MACE-MPA-0 (machine-learned potential) predicts that HgSn₃Se₄ in R-3m (remark: without LO-TO splitting) has a highest optical phonon frequency at Γ of 143 cm⁻¹.
GFN1-xTB (tight binding) gives rock-salt TiN in Fm-3m (-2.4% uniaxial strain along [111]) (remark: without LO-TO splitting) a highest optical phonon frequency at Γ of 295 cm⁻¹.
MACE-MPA-0 (machine-learned potential) gives Cs4BiSbCl12 in P-3m1 (remark: without LO-TO splitting) a highest optical phonon frequency at Γ of 316 cm⁻¹.
PET-OMat-S+D3(BJ) (machine-learned potential) predicts that CsRbMgSe2 in P-4m2 (remark: without LO-TO splitting) has a highest optical phonon frequency at Γ of 253 cm⁻¹.
PBE gives Ag4OS in P-43m (remark: without LO-TO splitting) a highest optical phonon frequency at Γ of 472 cm⁻¹.
PBEsol gives PbSnS₂ in P4/mmm (+3% [110]/[001] shear strain) (remark: without LO-TO splitting) a highest optical phonon frequency at Γ of 146 cm⁻¹.
As measured, HfO2 (monoclinic, P21/c) has a highest zone-centre phonon of 774 cm⁻¹ (highest Raman-active mode, Raman spectroscopy). revPBE gives cubic hafnium(IV) oxide (remark: without LO-TO splitting) a highest optical phonon frequency at Γ of 563 cm⁻¹.
PET-OMat-S (machine-learned potential) gives Hf₃NbO₈ in P2/m (remark: without LO-TO splitting) a highest optical phonon frequency at Γ of 765 cm⁻¹.